When the reaction 3 Rh(Me-amd)(CO)2(g) + 8 SiH3Cl(g) → Rh3Si4(s) + 3 CH3NCCH2(g) + 4 SiCl2(g) + 3 HCN(g) + 6 CO(g) + 33/2 H2(g) (Me-amd: N,N'-dimethylacetamidinate) is calculated with ωB97M(2) with measured sublimation enthalpies and rev-vdW-DF2's formation energy of the solid (remark: the same calculation in ωB97M-V missed its lab check), the change in enthalpy on reaction, ΔH, at 298 K is 11.06 eV.